First-principles data

With HSE06 hybrid DFT, we obtain for Ag3OsF8 in P2 a theoretical band gap of 1.5 eV.
With HSE06 hybrid DFT, we obtain for C12H8Cu2N4S3 in P2/c a theoretical band gap of 2.5 eV.
With HSE06 hybrid DFT, we obtain for SrLaAgS3 in Pnma a theoretical band gap of 2.4 eV.
With r2SCAN meta-GGA, we obtain for AcCoSn2 in Cmcm a theoretical band gap of 0.0 eV.
With HSE06 hybrid DFT, we obtain for Cs2LiInCl6 in R-3m a theoretical band gap of 4.8 eV.
Calculations on RbPrSiTe4 in P21/m with r2SCAN+rVV10 (remark: 4f levels left out) yield a theoretical band gap of 1.2 eV.
Calculations on Tl3Cr2VSe6 in C2/m with HSE06 hybrid DFT yield a theoretical band gap of 0.0 eV.
With HSE06 hybrid DFT, we obtain for Ba6Bi4O in P4/mnc a theoretical band gap of 0.3 eV.
With HSE06 hybrid DFT, we obtain for Mg2Pd3Sn in P-3m1 a theoretical band gap of 0.0 eV.
Calculations on Mg14NiMnO16 in Pmmm with HSE06 hybrid DFT yield a theoretical band gap of 4.0 eV.
Calculations on CrFe2Rh2 in C2/c with r2SCAN meta-GGA yield a theoretical band gap of 0.0 eV.
Calculations on Rb2GdErS4 in P-3m1 with r2SCAN+rVV10 (remark: 4f levels left out) yield a theoretical band gap of 2.7 eV.